Calculated properties

| Compound | System | Functional | Remark | Ga 1s BE shift (initial state only) vs. mean Ga BE of the defect-free film [eV] | Ga 1s binding energy shift without final-state effects, relative to the same atom in the absence of the defect [eV] |
|---|---|---|---|---|---|
| InGaZnO4 with an amorphous structure | Ga atom (bonded to 4 O; 3.42 Å from the defect) at an O vacancy holding one H (charge -1; as H on metal; the missing O was bonded to 1 In and 3 Zn; nearest metals In at 1.4 Å, Zn at 2.2 Å, Zn at 2.4 Å, Zn at 3.0 Å and In at 3.2 Å) | DFT-r2SCAN | not checked against measurements; a learned potential made the glass; metals trap two of the electrons, and in HSE06 such forms are almost never as stable as charge +1; includes a lasting rearrangement of the glass; without the cell's charged background, about 0.2 eV higher per unit of positive charge; with the core hole its sign may differ | -0.09 | 0.14 |